HSE06 run on tetragonal Ga4InPt3Ca2 [P-4m2] finished: DOS within ~0.4 eV of E_F = 0.376 states/eV per atom
r2SCAN run on hexagonal Sn3Sc5 [P6_3/mcm], neutral missing Sn atom, 32-atom cell finished: DOS within ~0.4 eV of E_F = 0.779 states/eV per atom
r²SCAN+D3(BJ)-ATM run on Ca4InSb [P4/mmm], Sn substituting for Sb, 1 in 4 finished: DOS within ~0.4 eV of E_F = 0.455 states/eV per atom
HSE06 run on tetragonal Au3PtZr2 [P4mm], Hf at the Zr position (next to 6 Au and 4 Pt), 1 in 8 finished: DOS within ~0.4 eV of E_F = 0.278 states/eV per atom
HSE06 run on orthorhombic Sc3SiS2 [Immm], neutral S self-interstitial, 30-atom cell finished: DOS within ~0.4 eV of E_F = 0.271 states/eV per atom
r2SCAN run on Sc6SeS5 [C2/m] finished: DOS within ~0.4 eV of E_F = 0.506 states/eV per atom
MS-PBEl run on monoclinic Nb4Zr3N7 [Cm] finished: DOS within ~0.4 eV of E_F = 0.286 states/eV per atom
LDA run on TiCu4 [Pnma] finished: DOS within ~0.4 eV of E_F = 0.431 states/eV per atom
AM05 run on monoclinic Fe2Ti5Zr6HfSe4 [Cm] finished: DOS within ~0.4 eV of E_F = 0.835 states/eV per atom
r2SCAN run on L12 Ir3Ta [Pm-3m], Bi at the Ta position, 1 in 8 finished: DOS within ~0.4 eV of E_F = 0.391 states/eV per atom
vdW-DF-C09 run on hexagonal MnFeP [P-62m], neutral P-on-Fe antisite, 27-atom cell finished: DOS within ~0.4 eV of E_F = 0.741 states/eV per atom, degree of spin polarisation around E_F = -45.16 %, net spin magnetization integrated over the cell = 32.7 Bohr magnetons, largest atomic spin magnetic moment = 2.818 Bohr magnetons
LDA run on orthorhombic Cu6NiPt5 [Immm] finished: DOS within ~0.4 eV of E_F = 1.229 states/eV per atom